insertion reaction SiCl(CH₃)₃ + SiH₂ → CH₃Si(CH₃)₂SiH₂Cl in the gas phase | ωB97X-D3(BJ) | Si-Cl distance (reacting bond in the first reactant) 2.08 Å | Si-Cl Mayer bond order (reacting bond in the first reactant) 1.09 | Hirshfeld charge on the Si in the first reactant 0.39 e
TS of SiCl(CH₃)₃ + SiF(OH)(OSiH₃)₂ → Si(CH₃)₃(OSiF(OSiH₃)₂) + HCl (gas phase), singlet path; second reactant: a molecular model of a silanol beside a fluoride; surface modeled: silica | ωB97X-D3(BJ) | Si-Cl distance (breaking bond) 2.37 Å | Si-Cl Mayer bond order (breaking bond) 0.71 | H-O distance (breaking bond) 0.99 Å | H-O Mayer bond order (breaking bond) 0.80 | Si-O distance (forming bond) 2.05 Å | Si-O Mayer bond order (forming bond) 0.47
gaseous SiCl(OH)3⁻, doublet, in loosely held pieces, anion of: chlorotrihydroxysilane | ωB97X-D3(BJ) (remark: the ion is at best metastable) | Si-Cl distance 3.603 Å | shortest Si-O distance 1.643 Å
prereaction complex for WCl₅(g) + Si(OH)(OSiH₃)₃(g) → W(OH)Cl₄(g) + SiCl(OSiH₃)₃(g), doublet; second reactant: a molecular model of a lone silanol; surface modeled: silica | ωB97X-D3(BJ) | Si-Cl distance (bond that the reaction forms) 3.41 Å | Si-Cl Mayer bond order (bond that the reaction forms) 0.04
prereaction complex for MoOCl₄(g) + SiH(OSiH₃)₃(g) → MoH(O)Cl₃(g) + SiCl(OSiH₃)₃(g), singlet; second reactant: a molecular model of a hydride; surface modeled: silica | ωB97X-D3(BJ) | Si-Cl distance (bond that the reaction forms) 3.24 Å | Si-Cl Mayer bond order (bond that the reaction forms) 0.05
gas-phase formation of SiCl₂(CH₃)₂ and Al(CH₃)Cl₂ from SiCl(CH₃)₃ and AlCl₃ via ligand exchange | ωB97X-D3(BJ) | Si-Cl distance (new bond in the first product) 2.06 Å | Si-Cl Mayer bond order (new bond in the first product) 1.15 | Hirshfeld charge on the Si in the first product 0.38 e | Al-C distance (new bond in the second product) 1.93 Å | Al-C Mayer bond order (new bond in the second product) 1.13 | Hirshfeld charge on the Al in the second product 0.56 e
gaseous SiCl3(NSi2H6)⁺, doublet, cation of: trichloro(disilylamino)silane | ωB97X-D3(BJ) | Si-Cl distance (center to ligand) 1.996 Å | Si-N distance (center to ligand) 1.796 Å | smallest Cl-Si-Cl angle (at the central atom) 113 degrees | largest Cl-Si-Cl angle (at the central atom) 114 degrees | smallest Cl-Si-N angle (at the central atom) 104 degrees | largest Cl-Si-N angle (at the central atom) 108 degrees
transition state of the gas-phase reaction HfCpCl3 + Si(NH2)4 → Hf(NH2)CpCl2 + SiCl(NH2)3, singlet path; second reactant: a molecular model of an amino group; surface modeled: silicon nitride | ωB97X-D3(BJ) (remark: another of the model's groups binds in the highest saddle, which may lie too low) | Si-Cl distance (forming bond) 3.25 Å | Si-Cl Mayer bond order (forming bond) 0.13
gas-phase formation of SiCl(CH₃)₃ and Al(CH₃)Cl₂ from Si(CH₃)₄ and AlCl₃ via ligand exchange | ωB97X-D3(BJ) | Si-Cl distance (new bond in the first product) 2.08 Å | Si-Cl Mayer bond order (new bond in the first product) 1.09 | Hirshfeld charge on the Si in the first product 0.39 e | Al-C distance (new bond in the second product) 1.93 Å | Al-C Mayer bond order (new bond in the second product) 1.13 | Hirshfeld charge on the Al in the second product 0.56 e
protonolysis reaction SiH₂I₂(g) + HCl(g) → SiH₂ClI(g) + HI(g) | ωB97X-D3(BJ) | Si-Cl distance (new bond in the first product) 2.04 Å | Si-Cl Mayer bond order (new bond in the first product) 1.18 | Hirshfeld charge on the Si in the first product 0.30 e | H-I distance (new bond in the second product) 1.61 Å | H-I Mayer bond order (new bond in the second product) 0.99
gaseous SiClI⁻, doublet, anion of: chloroiodosilylene | ωB97X-D3(BJ) | Si-Cl distance 2.193 Å | Si-I distance 2.601 Å | Cl-Si-I angle 98 degrees
TS of the oxidative addition PtCl₂(CO)(g) + SiH₂Cl₂(g) → Pt(SiH₂Cl)Cl₃(CO)(g), singlet path | ωB97X-D3(BJ) | Si-Cl distance (breaking bond) 2.22 Å | Si-Cl Mayer bond order (breaking bond) 0.82 | Pt-Si distance (forming bond) 2.69 Å | Pt-Si Mayer bond order (forming bond) 0.30 | Pt-Cl distance (forming bond) 2.33 Å | Pt-Cl Mayer bond order (forming bond) 0.47